Within r²SCAN+rVV10, Sn2Cd2Sb3As (C2, monoclinic) is found to have an electron occupation of the 4d subshell per cadmium atom of 10, a cadmium 4d band centre (filled states only, Fermi level at zero) of -8.86 eV, an electron occupation of the 5s subshell per tin atom of 1.4, a tin 5s band centre (filled states only, Fermi level at zero) of -8.07 eV, an electron occupation of the 5p subshell per tin atom of 2.3 and an electron occupation of the 5s subshell per antimony atom of 1.7.